Compound & System & Method & Remark & Result \\
\hline
gaseous GaMe2(iBu) & name: isobutyldimethylgallium & ωB97M-V//ωB97X-D3(BJ) & the ion is at best metastable & proportion of Ga 4p character in the extra electron's orbital in the optimised anion structure 59 %; proportion of Ga 4s character in the extra electron's orbital in the optimised anion structure 13 %; proportion of H 1s character in the extra electron's orbital in the optimised anion structure 7 %; proportion of C 2p character in the extra electron's orbital in the optimised anion structure 7 %; proportion of C 2s character in the extra electron's orbital in the optimised anion structure 4 %; residual weight of the relaxed anion's extra-electron orbital after projecting out the occupied free-atom shells 9 % \\
bare Si(100), with buckled dimers (p(2×2)) & C atom (bonded to 3 H and Al) of intact adsorbed AlMeCl2, coverage 0.85 per nm² & r2SCAN+rVV10 & at best metastable, as a reacted form is lower & d(C–H) 1.09 Å; d(C–Al) 1.93 Å; Δz above the uppermost heavy atom of the adsorbate-free surface 3.7 Å \\
free pair of neutral neon and lutetium atoms & pair energy minus the sum of the isolated-atom energies, lowest state found & scalar-relativistic LDA & not checked against measurements & potential energy of interaction with the atoms 2 Å apart 0.863 eV; potential energy of interaction with the atoms 2.2 Å apart 0.401 eV; potential energy of interaction with the atoms 2.4 Å apart 0.178 eV; potential energy of interaction with the atoms 2.6 Å apart 0.070 eV; potential energy of interaction with the atoms 2.8 Å apart 0.014 eV; potential energy of interaction with the atoms 3 Å apart -0.016 eV \\
glassy GeO$_2$ & reaction Ge-O + HF → Ge-F + H-O of one molecule with one Ge-O bond, at one 1.76 Å bond picked as typical, with the attacked Ge bonded to O at 1.74, O at 1.76, O at 1.76 and O at 1.77 Å, and the leaving O to 2 Ge at an angle of 126° to the bond & r2SCAN+rVV10 & not checked against measurements; a learned potential made the glass & relative energy ΔE of the reactant complex (free gas + empty glass = 0) -0.50 eV \\
clean (0001)-oriented β-Si$_3$N$_4$ surface & etch step *NH + HF(g) → F (on 1 Si) + *NH-H (HF splitting its H-F bond; once the site has reacted with 1 HF), 1.50 nm² surface cell & r2SCAN+rVV10 & not checked against measurements; the surface is metastable, as it has a lower form & E$_{ads}$ = E(surface + reactant) − E(surface) − E(reactant) -0.62 eV; product energy relative to the separated reactants -2.77 eV \\
gaseous Mo(OOSi(OSiH3)3)(OH)F4 & - & ωB97X-D3(BJ) & - & electric dipole moment 3.83 D \\
glassy InGaZnO$_4$ & one H2O molecule, deepest energy well in a single cell, centered 2.01 Å from the closest atom of the undisturbed matrix, with a closest contact of 1.46 Å between H and O & r2SCAN+rVV10 & not checked against measurements; a learned potential made the glass; for the intact gas, which may also react with the glass & gas insertion energy E$_{ins}$ (w.r.t. the free gas, negative for binding) -0.42 eV; zero-point correction to the dissolution energy 0.12 eV \\
amorphous InGa$_3$Zn$_2$O$_8$ with an amorphous HfO$_2$ overlayer & O vacancy (charge +2; 2.5 Å into the amorphous InGa3Zn2O8 from the interface; nearest its centre are O at 2.0 Å, O at 2.1 Å and Ga at 2.2 Å) in a stack & PBEsol on HSE06 geometries & atoms' shifts narrowly missed their lab check; one small model of the interface; includes a wider rearrangement of the stack & initial-state O 1s binding energy shift due to the defect, for a single atom 2.0 Å from the defect centre 0.42 eV; initial-state O 1s binding energy shift due to the defect, for a single atom 2.1 Å from the defect centre 0.77 eV; initial-state Ga 2p binding energy shift due to the defect, for a single atom 2.2 Å from the defect centre 0.81 eV; initial-state In 3d binding energy shift due to the defect, for a single atom 2.2 Å from the defect centre 0.80 eV; initial-state Zn 2p binding energy shift due to the defect, for a single atom 2.3 Å from the defect centre 0.94 eV; initial-state O 1s binding energy shift due to the defect, for a single atom 2.5 Å from the defect centre 0.57 eV \\
the reaction CH3NH2* → CH3NH* + H* on Si-terminated ZrSi2(021) (axes c < a < b) & - & rev-vdW-DF2 & this method missed its lab check & E$_{TS}$ − E$_{IS}$, with the adsorbed reactant as initial state 0.69 eV; E$_a$,app (from the gas-phase reactant) -0.38 eV \\
bare α-Al2O3(0001) & surface Al atom (bonded to 3 O, and to Cl of the adsorbate; 0.5 Å above the adsorbate-free surface's top heavy atom) beside reacted Si2Cl6 (split into Cl5Si2 (on Al and O) and Cl (on Al)), coverage 0.73 per nm² & r2SCAN+rVV10 & other products may be lower & min. Al-O bond distance 1.70 Å; largest bond length d(Al–O) 1.85 Å; bond length between surface Al and adsorbate Cl 2.17 Å \\
hydroxylated (101) surface of α-cristobalite SiO$_2$ with 4.9 single silanol groups nm⁻² & etch step (*O)2(*S)SiF + CH3F(g) → (*O)(*S)SiF2 + *OCH3 (CH3F breaking the Si-O back bond; S in place of one of the site's O neighbours), 1.63 nm² surface cell & r2SCAN+rVV10 & - & zero-point correction to ΔE$_r$, infinitely separated reactants to product 0.10 eV \\
clean C54 TiSi$_2$(001) surface & surface Ti atom (bonded to 8 Si, and to N of the adsorbate; 0.1 Å above the adsorbate-free surface's top heavy atom; one of 2 alike) beside intact adsorbed Hf(NMe2)4, surface coverage 0.64 nm⁻² & r2SCAN on r2SCAN+rVV10 geometries & the thin slab distorts; the surface is metastable, as it has a lower form & Ti Bader charge (ground state) 1.41 e; Bader charge of Ti with the core hole (hole charge included) 1.00 e \\
isolated aluminum adatom at an A step on Al(111) & - & r2SCAN+rVV10 & this method missed its lab check on barriers & diffusion barrier for hops on the terrace above the step 0.022 eV; hop barrier for an adatom attached at the step's foot, moving along the step 0.413 eV; activation energy for hopping down over the step edge, starting at the upper edge 0.434 eV; Ehrlich–Schwoebel barrier for hopping (step-descent saddle energy minus terrace saddle energy) 0.368 eV; step-edge exchange barrier for downward transport, referenced to the adatom at the upper edge 0.031 eV; E$_{ES}$ (exchange), descent saddle relative to terrace saddle -0.035 eV \\
clean Si(001) 2×1 & reaction AsH3(g) → AsH2* + H* (dissociative adsorption; AsH2 goes to the Si atom and H to the Sb atom) at the two atoms of one dimer (bare Si and bare Sb), 2.36 nm² surface cell & transition-state theory on HSE06-D3(BJ)//r2SCAN+rVV10 & r2SCAN+rVV10 missed its lab check on barriers; a barrierless path may exist; a lower path may exist; its electronic state is in doubt & log₁₀ of the rate of crossing the barrier from the gas, per free site, in s⁻¹, at p = 1 Torr and T = 400 °C 1.4; log₁₀ of the rate of crossing the barrier from the gas, per free site, in s⁻¹, at p = 1 Torr and T = 600 °C 1.8; log₁₀ of the rate of crossing the barrier from the gas, per free site, in s⁻¹, at p = 1 Torr and T = 800 °C 2.2; log₁₀ of the rate of crossing the barrier from the gas, per free site, in s⁻¹, at p = 1 Torr and T = 1000 °C 2.4 \\
(La, Al) co-substituted perovskite SrTiO$_3$ (1 La on Sr sites and 1 Al on Ti sites per 4 formula units) & lowest arrangement found, (111) film at 0% biaxial strain, space group P1, pseudocubic axes a ≤ b ≤ c & LDA & not checked against measurements; for one orientation of the dopants & lattice parameter along the a axis 3.814 Å; cell length b 3.817 Å; lattice parameter c 3.848 Å; formula-unit volume 56.00 Å3; mean metal–anion–metal bridging angle between octahedra 170.1 degrees; maximum absolute deviation of the lattice angles α, β, γ from 90° 0.3 degrees \\
bare GaN (10$\bar{1}$0) substrate & surface Ga atom (bonded to 3 N, and to O of the adsorbate; level with the adsorbate-free surface's top heavy atom) beside the adsorbed product of the step MoO2Cl2 → MoO2Cl* + Cl*, surface coverage 1.01 nm⁻² & HSE06 ΔSCF on r2SCAN+rVV10 geometries & its lab check passed, but had no case like this; the product may have lower forms & binding energy offset of the gallium 2p3/2 photoemission peak from the substrate's own peak 0.19 eV \\
amorphous indium gallium oxide with an atomic In:Ga ratio of 1:1 & Ga atom (bonded to 4 O; 3.54 Å from the defect) at an O vacancy (charge 0; the missing O was bonded to 2 In and 1 Ga; nearest metals In at 1.8 Å, In at 2.3 Å, Ga at 3.0 Å, Ga at 3.1 Å and Ga at 3.3 Å) & r2SCAN & not checked against measurements; a learned potential made the glass; with the core hole its sign may differ & initial-state ΔBE(Ga 1s) vs. the Ga mean in the defect-free film 0.08 eV; initial-state contribution to the Ga 1s binding energy shift, referenced to the same atom with no defect present -0.07 eV \\
c-In$_2$O$_3$ & Cu substitutional on In (CuIn), charge 0, spin 1, on the In site with 6 O at a mean 2.18 Å, about S6 symmetry, nucleus: O with 1 Cu at 2.06 Å and 3 In at 2.16 to 2.22 Å, 2.06 Å from the atom with the most spin, mean of 6 alike & r2SCAN on HSE06 geometries & - & e²qQ/h for ¹⁷O -3.00 MHz; Voronoi spin population of the atom 0.154 electrons \\
CH$_2$NC(CH$_3$)NC* + O* → CHNC(CH$_3$)NC* + OH* step on the (10$\bar{1}$5) surface of Ru & - & harmonic transition-state theory on RPBE//rev-vdW-DF2 & - & log10 of the site-normalized forward rate constant in s⁻¹ at unit coverages, 200 °C -4.6; log10 of the site-normalized forward rate constant in s⁻¹ at unit coverages, 300 °C -1.5; log10 of the site-normalized forward rate constant in s⁻¹ at unit coverages, 400 °C 0.7; log10 k$_b$ (s⁻¹ per site, unit coverages) at 300 °C 1.5 \\
hydroxylated monoclinic HfO$_2$($\bar{1}$11) surface (2.3 terminal OH/nm², 2.3 bridging OH/nm²) & C atom (in C8H13HfO; bonded to H, 2 C and Hf; one of 4 alike) of the adsorbed product of the step O-H* + Hf(MeCp)2Me(OMe) → O-Hf(MeCp)Me(OMe)* + MeCpH, surface coverage 0.76 nm⁻² & r2SCAN ΔSCF on r2SCAN+rVV10 geometries & not checked against measurements; the product may have lower forms & core-level C 1s binding-energy shift (relative to C bonded to H, 2 C and Hf in gaseous Hf(MeCp)2Me(OMe), 1.42, 1.42 and 2.50 Å from its heavy neighbours) -0.20 eV; initial-state part of the C 1s shift (relative to C bonded to H, 2 C and Hf in gaseous Hf(MeCp)2Me(OMe), 1.42, 1.42 and 2.50 Å from its heavy neighbours) 0.57 eV; final-state (screening) part of the C 1s shift (relative to C bonded to H, 2 C and Hf in gaseous Hf(MeCp)2Me(OMe), 1.42, 1.42 and 2.50 Å from its heavy neighbours) -0.77 eV \\
gaseous AuCl3 & name: gold trichloride & binary-encounter-Bethe (BEB) theory on Hartree-Fock orbitals with an ωB97M-V threshold & not checked against measurements; Hartree-Fock's electronic state may differ from DFT's & Maxwellian-averaged ionization rate coefficient at an electron temperature of 2 eV 2.1e-16 m³/s; Maxwellian-averaged ionization rate coefficient at an electron temperature of 3 eV 2.1e-15 m³/s; Maxwellian-averaged ionization rate coefficient at an electron temperature of 5 eV 1.6e-14 m³/s; Maxwellian-averaged ionization rate coefficient at an electron temperature of 10 eV 9e-14 m³/s \\
gas-phase dissociative electron attachment e⁻ + HfCp(NMe2)2 → HfCp(NMe2)⁻ + NMe2 & - & B2GP-PLYP-D3(BJ)//ωB97X-D3(BJ) & not checked against measurements; spin-contaminated & thermodynamic energy threshold E$_{thr}$ at 0 K 3.75 eV \\
the gas-phase dissociative ionization e⁻ + Ni(vtms)(CO)2 → Ni(CO)2 + SiMe3(vinyl)⁺ + 2 e⁻ & vtms: vinyltrimethylsilane & ωB97M-V//ωB97X-D3(BJ) & not checked against measurements & thermodynamic energy threshold E$_{thr}$ at 0 K 10.56 eV \\
V_O filled by one H in amorphous Ga-Zn-O, Ga:Zn = 1:5 & q = -1, d(H–Zn) = 1.68 Å, 1.73 Å, d$_{min}$(H···O) = 2.53 Å & r2SCAN & a learned potential made the glass; this method's wavenumbers just missed their lab check & highest-frequency H vibrational mode (harmonic) 1355 cm^-1; Bader charge of H -0.44 e \\